Simulation summary

1. silicon (Fd-3m), interstitial He at the full screw dislocation core, Burgers vector 1/2⟨110⟩, line along ⟨110⟩, core structure: glide set, reconstructed with a double period, one defect per 15.4 Å of line: HSE06 on r2SCAN geometries (remark: not checked against measurements) ground-state charge of the core-segregated defect with EF at the middle of the band gap 0.00 e, ground-state charge of the defect in bulk material away from the dislocation, EF at the middle of the band gap 0.00 e
2. silicon carbide (F-43m), substitutional Ti on the Si site at the C core of the Lomer edge dislocation, Burgers vector 1/2⟨110⟩, line along ⟨110⟩, glide plane (001), core structure: 5/7 ring, one defect per 12.3 Å of line: HSE06 on r2SCAN geometries (remark: not checked against measurements; the crystal between the cell's cores is strongly sheared) ground-state charge of the core-segregated defect with EF at the middle of the band gap 0.00 e, ground-state charge of the defect in bulk material away from the dislocation, EF at the middle of the band gap 0.00 e
3. aluminum arsenide (F-43m), substitutional B on the Al site at the As-core 30° Shockley partial, Burgers vector 1/6⟨112⟩, line along ⟨110⟩, glide plane (111), core structure: glide set, with its core atoms paired along the line, one defect per 16.1 Å of line: HSE06 on r2SCAN geometries (remark: not checked against measurements) ground-state charge of the core-segregated defect with EF at the middle of the band gap 0.00 e, ground-state charge of the defect in bulk material away from the dislocation, EF at the middle of the band gap 0.00 e
4. single Ni interstitial in a-C:H with 36% H content, EF = Eg/2 above the VBM: HSE06 on r2SCAN geometries (remark: not checked against measurements; the glass is a bond-switching model) minimum-energy charge state q 0.00 e
5. Ca_i in amorphous Si2N2O, EF = Eg/2 above the VBM: DD-PBE0 on r2SCAN geometries (remark: not checked against measurements; a learned potential made the glass; no lower charge was tried; the guest binds to a flaw of the glass in some cells) minimum-energy charge state q 0.00 e
6. an extra Pt atom in hydrogenated amorphous silicon carbonitride (SiCN:H) with 39% H, Fermi level at mid-gap: DFT-r2SCAN (remark: not checked against measurements; the glass is a bond-switching model) minimum-energy charge state q 0.00 e
7. an extra La atom in amorphous ZrSiO4, Fermi level at mid-gap: r2SCAN+rVV10 on r2SCAN geometries (remark: not checked against measurements; a learned potential made the glass) minimum-energy charge state q 3 e
8. gallium antimonide (F-43m), substitutional Ge on the Sb site at the Ga-core 90° Shockley partial, Burgers vector 1/6⟨112⟩, line along ⟨110⟩, glide plane (111), core structure: glide set, with the double-period reconstruction, one defect per 17.3 Å of line: HSE06 on r2SCAN geometries (remark: not checked against measurements; an electronic state is unsure) ground-state charge of the core-segregated defect with EF at the middle of the band gap -1 e, ground-state charge of the defect in bulk material away from the dislocation, EF at the middle of the band gap -1 e
9. germanium (Fd-3m), Pb dopant on the Ge lattice site at the Shockley partial with 30° between its line and Burgers vector, Burgers vector 1/6⟨112⟩, line along ⟨110⟩, glide plane (111), core structure: glide set, with its core atoms paired along the line, one defect per 16.1 Å of line: HSE06 on r2SCAN geometries (remark: not checked against measurements; an electronic state is unsure) ground-state charge of the core-segregated defect with EF at the middle of the band gap 0.00 e, ground-state charge of the defect in bulk material away from the dislocation, EF at the middle of the band gap 0.00 e
10. interstitial Pb atom in organosilicate glass (SiCOH) with 25% CH2 bridges, EF = Eg/2 above the VBM: DFT-r2SCAN (remark: not checked against measurements; the glass is a bond-switching model; no lower charge was tried) minimum-energy charge state q 0.00 e
11. Ir_i in amorphous Ta3N5, EF = Eg/2 above the VBM: DD-PBE0 on r2SCAN geometries (remark: not checked against measurements; a learned potential made the glass) minimum-energy charge state q 3 e
12. Ir_i in amorphous MgSiO3, EF = Eg/2 above the VBM: HSE06 on r2SCAN geometries (remark: not checked against measurements; a learned potential made the glass) minimum-energy charge state q 1 e